DFT results

Task: estimate the HISS result for oxygen vacancy near the a-SiO2/a-InGaZnO4 interface (0.1 Å into the amorphous SiO2 from interface 2, total charge +1, reaction: H in the O vacancy → the vacancy + H on a nearby anion) (remark: one path at one site in one model; may include a change elsewhere in the stack; not checked against measurements).
Answer: activation energy of the forward reaction 2.14 eV, ETS − EFS 1.38 eV and reaction energy ΔEr (EFS − EIS) 0.76 eV

Q: What does RPBE give for a Si dangling bond (backed by three Si, a centre of the Pb family) near the interface of SiO2 on Si0.75Ge0.25(110) pseudomorphic to Si (0.7 Å into the Si0.75Ge0.25 from interface 2, total charge 0, reaction: Si-H → bare Si + H in a nearby bond) (remark: one path at one site in one model; the same calculation in HSE06 missed its lab check)?
A: The activation energy of the forward reaction is 2.50 eV, the ETS − EFS is 0.60 eV and the reaction energy ΔEr (EFS − EIS) is 1.90 eV.

Q: What does LC-ωPBE give for a Ga dangling bond (backed by three N) near the interface of Al2SiO5 on GaN(0001) (0.9 Å into the GaN from interface 1, the Ga face, (0001), of GaN against Al2SiO5, total charge 0, reaction: Ga• + HF → Ga-F + H) (remark: one path at one site in one model; not checked against measurements)?
A: The activation energy of the forward reaction is 0.13 eV, the ETS − EFS is 0.60 eV and the reaction energy ΔEr (EFS − EIS) is -0.47 eV.

Task: estimate the RPBE result for an O vacancy near the interface of Si4O5N2 on Si(001) (0.3 Å into the amorphous Si4O5N2 from interface 1, total charge 0, reaction: Si-Si + H2 → Si-H + H-Si) (remark: one path at one site in one model; not checked against measurements).
Answer: activation energy of the forward reaction 1.48 eV, ETS − EFS 2.07 eV and reaction energy ΔEr (EFS − EIS) -0.59 eV

Q: What does HISS give for an N dangling bond (backed by two Si) near the interface of nitrided SiO2 on Si(110) (0.3 Å into the amorphous SiO2 from interface 2, total charge +1, reaction: N-H + H in a bond of the channel → bare N + H2) (remark: one path at one site in one model; a route with other bond changes is lower; not checked against measurements)?
A: The activation energy of the forward reaction is 2.68 eV.

Q: What does HSE06+D3(BJ) give for an O vacancy near the interface of a-SiO2 on ML MoS2 (2.5 Å into the amorphous SiO2 from interface 1, total charge 0, reaction: Si-Si + HF → Si-F + H-Si) (remark: one path at one site in one model; not checked against measurements)?
A: The activation energy of the forward reaction is 1.07 eV, the ETS − EFS is 3.73 eV and the reaction energy ΔEr (EFS − EIS) is -2.66 eV.

Task: estimate the HISS result for a dangling bond on an As atom bonded to one Al, one Ga and one In, near the interface of Al₂O₃ with As-terminated In₀.₅Ga₀.₅As(001) (1.0 Å into the In0.5Ga0.5As from interface 2, the lower As-terminated (001) face of In0.5Ga0.5As against Al2O3, total charge 0, reaction: As-H → bare As + H in a nearby bond) (remark: one path at one site in one model; the bonds that change differ from those named; an end point may not be fully relaxed; more than one step, with one saddle converged; not checked against measurements).
Answer: activation energy of the forward reaction 1.43 eV

Q: What does HISS give for oxygen vacancy near the a-HfO2/a-In3GaZn2O8 interface (0.5 Å into the amorphous In3GaZn2O8 from interface 1, total charge 0, reaction: the O vacancy + H2 → 2 H on its cations) (remark: one path at one site in one model; not checked against measurements)?
A: The activation energy of the forward reaction is 1.06 eV, the ETS − EFS is 1.22 eV and the reaction energy ΔEr (EFS − EIS) is -0.16 eV.

Task: estimate the LC-ωPBE result for O vacancy near the amorphous HfO2/amorphous SiO2 interface (model 2) (1.2 Å into the amorphous SiO2 from interface 1, total charge 0, reaction: Si-Si + a free H atom → Si• + H-Si, or a bridge of H) (remark: one path at one site in one model; not checked against measurements).
Answer: activation energy of the forward reaction 0.12 eV, ETS − EFS 0.66 eV and reaction energy ΔEr (EFS − EIS) -0.53 eV

Task: estimate the DFT-r2SCAN result for a regular O atom near the interface of amorphous Al2O3 on amorphous InGaZnO4 (5.1 Å into the amorphous Al2O3 from interface 2, total charge +1, reaction: O-H → H on another O, sought towards the channel's middle) (remark: one path at one site in one model; not checked against measurements).
Answer: activation energy of the forward reaction 0.23 eV, ETS − EFS 1.08 eV and reaction energy ΔEr (EFS − EIS) -0.85 eV

Task: estimate the r2SCAN+rVV10 result for a regular Hf-O bond near the interface of amorphous HfO2 on monolayer WS2 (2.2 Å into the amorphous HfO2 from interface 1, total charge 0, reaction: Hf-O + H2 → Hf-H + H-O) (remark: one path at one site in one model; not checked against measurements).
Answer: activation energy of the forward reaction 0.60 eV, ETS − EFS 0.15 eV and reaction energy ΔEr (EFS − EIS) 0.45 eV

Task: estimate the LC-ωPBE result for a threefold-coordinated Ge atom with one dangling bond and three Ge neighbours, near the interface between GeO2 and Ge(001) (0.9 Å into the Ge from interface 1, total charge 0, reaction: Ge• + H2 → Ge-H + H) (remark: one path at one site in one model; not checked against measurements).
Answer: activation energy of the forward reaction 1.29 eV, ETS − EFS 0.10 eV and reaction energy ΔEr (EFS − EIS) 1.18 eV

Q: What does DFT-HSE06 give for a Si dangling bond with back-bonds to two Si and one Ge near the interface between the HfO2/SiO2 bilayer and Si0.75Ge0.25(001) pseudomorphic to Si (0.4 Å into the Si0.75Ge0.25 from interface 1, the upper (001) face of Si0.75Ge0.25 against SiO2, total charge +1, reaction: Si-H + H on an anion → bare Si + H2) (remark: one path at one site in one model; the reactants have a lower arrangement; this method missed its lab check)?
A: The activation energy of the forward reaction is 1.15 eV and the reaction energy ΔEr (EFS − EIS) is 0.30 eV.

Task: estimate the RPBE result for an N dangling bond bonded to three Ga, close to the interface of Si3N4 on polar GaN faces (0.8 Å into the GaN from interface 2, the N face, (000-1), of GaN against Si3N4, total charge 0, reaction: N-H → bare N + H on a nearby anion) (remark: one path at one site in one model; not checked against measurements).
Answer: activation energy of the forward reaction 0.54 eV, ETS − EFS 0.43 eV and reaction energy ΔEr (EFS − EIS) 0.11 eV

Task: estimate the RPBE result for an ordinary carbon-carbon bond near the boundary between SiO2 and the polar faces of the 4H polytype of SiC (model 4) (1.1 Å into the 4H-SiC from interface 1, the Si face, (0001), of 4H-SiC against SiO2, total charge 0, reaction: C-C + H2 → C-H + H-C) (remark: one path at one site in one model; not checked against measurements).
Answer: activation energy of the forward reaction 3.62 eV, ETS − EFS 3.23 eV and reaction energy ΔEr (EFS − EIS) 0.40 eV

Q: What does HISS give for a regular Si-Ge bond near the interface of SiO2 on Ge(001) (0.2 Å into the amorphous SiO2 from interface 2, total charge 0, reaction: Si-Ge + H2 → Si-H + H-Ge) (remark: one path at one site in one model; the reactants have a lower arrangement; not checked against measurements)?
A: The activation energy of the forward reaction is 2.33 eV and the reaction energy ΔEr (EFS − EIS) is 0.80 eV.

Task: estimate the RPBE result for a two-Si-backed N dangling-bond trap near the Si2N2O-on-Si(001) interface (4.6 Å into the amorphous Si2N2O from interface 1, total charge 0, reaction: N-H → bare N + H on a nearby anion) (remark: one path at one site in one model; not checked against measurements).
Answer: activation energy of the forward reaction 2.56 eV, ETS − EFS 0.66 eV and reaction energy ΔEr (EFS − EIS) 1.90 eV

Task: estimate the DFT-HSE06 result for a Ga DB backed by three N atoms near the interface of SiO2 with the polar faces of Al0.25Ga0.75N (0.6 Å into the Al0.25Ga0.75N from interface 1, the metal face, (0001), of Al0.25Ga0.75N against SiO2, total charge 0, reaction: Ga• + H2O → Ga-OH + H) (remark: one path at one site in one model; the released atom ends up bonded, not free; an end point may not be fully relaxed; may include a change elsewhere in the stack; more than one step, with one saddle converged; the reactants have a lower arrangement; not checked against measurements).
Answer: activation energy of the forward reaction 1.83 eV

Q: What does DFT-r2SCAN give for an N vacancy near the interface of Si3N4 on the polar faces of Al0.25Ga0.75N (1.5 Å into the amorphous Si3N4 from interface 1, the metal face, (0001), of Al0.25Ga0.75N against Si3N4, total charge +2, reaction: H in the N vacancy → the vacancy + H on a nearby anion) (remark: one path at one site in one model; not checked against measurements)?
A: The activation energy of the forward reaction is 1.39 eV, the ETS − EFS is 2.24 eV and the reaction energy ΔEr (EFS − EIS) is -0.84 eV.

Q: What does r2SCAN+rVV10 give for trivalent Si center back-bonded to two Si atoms and one O atom near the interface of Si(001)/SiO2/HfO2 (0.5 Å into the Si from interface 4, the lower (001) face of Si against SiO2, total charge 0, reaction: Si• + H2O → Si-OH + H) (remark: one path at one site in one model; the released atom ends up bonded, not free; not checked against measurements)?
A: The activation energy of the forward reaction is 1.42 eV, the ETS − EFS is 1.55 eV and the reaction energy ΔEr (EFS − EIS) is -0.13 eV.

Q: What does HISS give for an O vacancy near the interface of a-HfO2 on ML WSe2 (2.0 Å into the amorphous HfO2 from interface 1, total charge +1, reaction: H in the O vacancy → the vacancy + H on a nearby anion) (remark: one path at one site in one model; not checked against measurements)?
A: The activation energy of the forward reaction is 2.90 eV, the ETS − EFS is 0.59 eV and the reaction energy ΔEr (EFS − EIS) is 2.32 eV.

Task: estimate the HISS result for near-interface regular Al–O bond, a-HfO2 on a-Al2O3 (0.3 Å into the amorphous Al2O3 from interface 2, total charge 0, reaction: among the atoms of Al-O + H2, a step that breaks H-H and forms Hf-H, Hf-H and O-H) (remark: one path at one site in one model; a more direct path may be much lower; not checked against measurements).
Answer: activation energy of the forward reaction 1.42 eV and ETS − EFS 0.60 eV

Task: estimate the DFT-HSE06 result for regular network O atom close to the interface of amorphous HfO2 on amorphous In2O3 (0.0 Å into the amorphous HfO2 from interface 1, total charge +1, reaction: O-H → H on another O, sought towards the channel's middle) (remark: one path at one site in one model; not checked against measurements).
Answer: activation energy of the forward reaction 0.15 eV, ETS − EFS 0.81 eV and reaction energy ΔEr (EFS − EIS) -0.66 eV

Q: What does DFT-HSE06 give for the arsenic dangling bond with two Ga back-bond neighbors near the interface between Al2O3 and As-terminated GaAs(001) (0.7 Å into the GaAs from interface 1, the upper As-terminated (001) face of GaAs against Al2O3, total charge +1, reaction: As-H + H on an anion → bare As + H2) (remark: one path at one site in one model; the bonds that change differ from those named; not checked against measurements)?
A: The activation energy of the forward reaction is 0.21 eV, the ETS − EFS is 2.08 eV and the reaction energy ΔEr (EFS − EIS) is -1.87 eV.

Q: What does DFT-r2SCAN give for a near-interface Si dangling bond with two Si and one Ge back-bonds at SiO2 on Si-strained Si0.5Ge0.5(001) (0.8 Å into the Si0.5Ge0.5 from interface 2, total charge 0, reaction: Si• + H2 → Si-H + H) (remark: one path at one site in one model; the released atom ends up bonded, not free; the same calculation in HSE06 missed its lab check)?
A: The activation energy of the forward reaction is 1.04 eV.

Q: What does RPBE give for near-interface regular Zn–O bond, a-HfO2 on a-InGaZn4O7 (0.2 Å into the amorphous HfO2 from interface 1, total charge 0, reaction: among the atoms of Zn-O + HF, a step that breaks Zn-O, Zn-O, Hf-O, Hf-F, Hf-O, Hf-O, Hf-F, Hf-O and O-H and forms Ga-O, Hf-O, Hf-O, Hf-O, Hf-F, Hf-F and O-H) (remark: one path at one site in one model; a more direct path may be much lower; not checked against measurements)?
A: The activation energy of the forward reaction is 1.77 eV and the ETS − EFS is 1.00 eV.

Q: What does HISS give for a regular O atom near the interface of amorphous Al2O3 on β-Ga2O3(-201) (1.0 Å into the amorphous Al2O3 from interface 2, total charge +1, reaction: O-H → H on another O, sought towards the channel's middle) (remark: one path at one site in one model; not checked against measurements)?
A: The activation energy of the forward reaction is 0.89 eV, the ETS − EFS is 0.61 eV and the reaction energy ΔEr (EFS − EIS) is 0.28 eV.

Q: What does r2SCAN+rVV10 give for three-coordinated Ge defect (2 × Ge, 1 × O neighbors) near the interface of Ge(001) with Al2O3 (0.3 Å into the Ge from interface 2, the lower (001) face of Ge against Al2O3, total charge 0, reaction: Ge• + H2 → Ge-H + H) (remark: one path at one site in one model; the released atom ends up bonded, not free; an end point may not be fully relaxed; more than one step, with one saddle converged; the path dips below its start; not checked against measurements)?
A: The activation energy of the forward reaction is 0.92 eV.

Q: What does DFT-HSE06 give for oxygen vacancy near the a-HfO2/a-InGa3Zn2O8 interface (0.7 Å into the amorphous InGa3Zn2O8 from interface 2, total charge +1, reaction: H in the O vacancy → the vacancy + H on a nearby anion) (remark: one path at one site in one model; may include a change elsewhere in the stack; not checked against measurements)?
A: The activation energy of the forward reaction is 1.15 eV.

Task: estimate the DFT-HSE06 result for an O vacancy near the interface of amorphous SiO2 on β-Ga2O3(-201) (1.0 Å into the β-Ga2O3 from interface 1, total charge +1, reaction: H in the O vacancy → the vacancy + H on a nearby anion) (remark: one path at one site in one model; not checked against measurements).
Answer: activation energy of the forward reaction 1.71 eV, ETS − EFS 2.52 eV and reaction energy ΔEr (EFS − EIS) -0.81 eV

Q: What does DFT-HSE06 give for oxygen vacancy near the a-Al2O3/a-In3GaZn2O8 interface (2.4 Å into the amorphous In3GaZn2O8 from interface 2, total charge +1, reaction: H in the O vacancy → the vacancy + H on a nearby anion) (remark: one path at one site in one model; may include a change elsewhere in the stack; not checked against measurements)?
A: The activation energy of the forward reaction is 0.97 eV, the ETS − EFS is 1.15 eV and the reaction energy ΔEr (EFS − EIS) is -0.18 eV.

Q: What does RPBE give for oxygen vacancy near the a-Al2O3/a-InGa3Zn2O8 interface (1.3 Å into the amorphous Al2O3 from interface 2, total charge 0, reaction: the O vacancy + H2 → 2 H on its cations) (remark: one path at one site in one model; not checked against measurements)?
A: The activation energy of the forward reaction is 0.25 eV, the ETS − EFS is 1.24 eV and the reaction energy ΔEr (EFS − EIS) is -0.99 eV.